Crystal	Symmetry	System	Functional	Result
Sc5CoGa4 intermetallic	P4/mmm, tetragonal	-	GGA-PBEsol	average volume per atom 17.4 Å³/atom
manganese vanadium selenide (MnVSe3)	P21/m, monoclinic	-	HSE06 hybrid DFT	mean density of states in a window of roughly ±0.2 eV centred on EF 0.089 states/eV per atom; largest atomic spin magnetic moment 3.939 μ_B
cesium silver cadmium selenide (CsAgCdSe2)	I-4m2, tetragonal	-	GW (G₀W₀@r²SCAN)	energy at which optical absorption first reaches 10 per micrometre 3.079 eV; R at 589 nm 20.14 %; refractive index at 589 nm 2.616; extinction coefficient κ (λ = 589 nm) 0.165; refractive index at 193 nm 2.480; extinction coefficient κ (λ = 193 nm) 1.291
strontium zinc hydride (Sr2ZnH6)	I4/mmm, tetragonal	-	DFT-LDA	theoretical band-gap energy 0.97 eV
EuFCl	P4/nmm	+2% uniaxial strain along [001], other dimensions held	TASK	theoretical band-gap energy 1.38 eV
SrRuTeO6	P312, trigonal	-	mTASK	largest atomic spin magnetic moment 1.621 μ_B
Ag2CdPbO4	P2/m	on the lattice of Na2CdPbO4	r2SCAN meta-GGA	mean density of states in a window of roughly ±0.2 eV centred on EF 0.260 states/eV per atom
ordered W0.375Mo0.625	Imm2, orthorhombic	-	MS1	mean density of states in a window of roughly ±0.2 eV centred on EF 0.505 states/eV per atom
Al2TeS4	C2/m, monoclinic	-	HSE06+D3	theoretical Eg^dir 2.655 eV; hole eff. mass (directional harmonic avg.) 0.961 m0
SnPt2S3Se3	Cm	-	HSE12	theoretical Eg^dir 1.452 eV
gallium aluminum arsenide (GaAl5As6)	Pmm2, orthorhombic	+2.4% biaxial (001) strain at constant perpendicular cell length	DFT-LDA	elastic strain energy 12.96 meV/atom; mean biaxial stress (tension positive) 3.704 GPa
titanium palladium nickel silicide (Ti2PdNiSi4)	Pm, monoclinic	uniaxially strained by -3.6% along [010]	BEEF-vdW	mean density of states in a window of roughly ±0.2 eV centred on EF 0.445 states/eV per atom; elastic strain energy 1.554 meV/atom; tension-positive uniaxial stress -0.965 GPa